DFT results

Calculations on the Cl adatom at the Se surface of suspended single-layer Janus 2H-MoSSe with DFT-HSE06 (remark: a charge is only barely stable) yield a thermodynamically stable charge state with the Fermi level at mid-gap of -1 e, a highest accessible stable charge state q of 1 e and a stable charge state, min. of -1 e.
Calculations on S on As's site in free-standing monolayer arsenene (buckled honeycomb) with rev-vdW-DF2 yield a thermodynamically stable charge state with the Fermi level at mid-gap of 0.00 e.